{"compound": "a bilayer of GaSe-type GaInS2 (S-Ga-In-S from the bottom) on ZrS2 midway between AbC AccA and AbC BaaB stacking", "system": "sites lettered from the bottom, anions in capitals, strained to a common lattice", "method": "DFT-LDA", "remark": "not checked against measurements", "energy relative to AbC AccA stacking [meV per unit cell]": 21.93, "interlayer separation measured between the facing planes of atoms [Å]": 3.013, "electrostatic potential difference (vacuum above minus vacuum below) [mV]": -359.3}
{"compound": "bilayer of GaSe-type Ga2SSe (Se-Ga-Ga-S from the bottom) on ZrS2 in AbC BaaB stacking", "system": "stacking listed bottom to top, anions in uppercase, layers strained to a common in-plane lattice constant", "method": "DFT-LDA", "remark": "not checked against measurements", "energy relative to AbC AccA stacking [meV per unit cell]": 25.37, "interlayer separation measured between the facing planes of atoms [Å]": 3.040, "electrostatic potential difference (vacuum above minus vacuum below) [mV]": -195.5, "rigid-layer shear mode frequency [1/cm]": 10.7, "rigid-layer breathing mode frequency [1/cm]": 32.5}